Simulation summary

With DFT (PBE), we obtain for CdHfO$_3$ (R3c, #161) a heat of formation of -2.6 eV atom⁻¹. Calculations on Sc5Al3N8 (P3m1) with PET-MAD-S 1.6 (machine-learned potential) yield a heat of formation of -1.7 eV atom⁻¹. Calculations on Cd$_3$Pb (R-3m, #166) with MACE-MPA-0 (machine-learned potential) yield a heat of formation of 0.0 eV atom⁻¹. With r2SCAN meta-GGA, we obtain for Pb$_2$Si$_2$CGe$_3$ (Cmm2, #35) (remark: doubtful: it includes the strain energy of another functional's geometry) a heat of formation of 0.4 eV atom⁻¹. With rSCAN, we obtain for Cd$_4$S$_3$Se (Pm, #6) (remark: doubtful: it includes the strain energy of another functional's geometry) a heat of formation of -0.8 eV atom⁻¹. With DFT (PBE), we obtain for SnWO5 (I4mm) a heat of formation of -1.7 eV atom⁻¹. Calculations on HfVO$_4$ (Pc, #7) with r2SCAN meta-GGA (remark: doubtful: it includes the strain energy of another functional's geometry) yield a heat of formation of -3.3 eV atom⁻¹. With r²SCAN+D3(BJ), we obtain for alpha-quartz GeO$_2$ (remark: doubtful: it includes the strain energy of another functional's geometry) a heat of formation of -1.7 eV atom⁻¹. Measurements on it find a formation enthalpy of -131.7 kcal/mol (quartz type). Calculations on LaMn$_2$Ge$_2$C (P4/mmm, #123) with MACE-MPA-0 (machine-learned potential) yield a heat of formation of -0.4 eV atom⁻¹. Calculations on HfCoSi (F-43m) with r2SCAN meta-GGA (remark: doubtful: it includes the strain energy of another functional's geometry) yield a heat of formation of -0.5 eV atom⁻¹. With PBE+U, we obtain for RbK3EuBr6 (R-3c, No. 167) a heat of formation of -2.1 eV atom⁻¹. Calculations on PbSiC2 (I-42d) with MS2 (remark: doubtful: it includes the strain energy of another functional's geometry) yield a heat of formation of 0.6 eV atom⁻¹.